* hydrogen interstitial (H_i) in amorphous In-Sn oxide with In:Sn = 9:1, electron chemical potential at the CBM, 18 sampled sites that can bind excess electrons: DD-PBE0 (remark: a learned potential made the glass; not checked against measurements) fraction of sites with stable charge state +1 100 %
* V_O+H complex in a-SnZnO with Sn:Zn = 1:1, electron chemical potential at the CBM, 11 sampled sites that can bind excess electrons: HSE06 (relaxed in HSE06) (remark: a learned potential made the glass; not checked against measurements) fraction of sites with stable charge state +1 82 %, fraction of sites with stable charge state -1 18 %
* interstitial H in amorphous In-Ta oxide (In:Ta = 5:1), 12 sampled sites that can trap electrons, Fermi level at the conduction band minimum: HSE06 (remark: a learned potential made the glass; not checked against measurements; single trapped electrons weren't searched, and may be lower in hybrids) fraction of sites with stable charge state +1 100 %
* H interstitial in 1:1:1 (In:Sn:Zn) amorphous In-Sn-Zn oxide, electron chemical potential at the CBM, 18 sampled sites that can bind excess electrons: HISS (remark: a learned potential made the glass; not checked against measurements) fraction of sites with stable charge state +1 100 %
* V_O+H complex in a-InLaO with In:La = 5:1, electron chemical potential at the CBM, 5 sampled sites that can bind excess electrons: HSE06 (remark: a learned potential made the glass; not checked against measurements) fraction of sites with stable charge state +1 100 %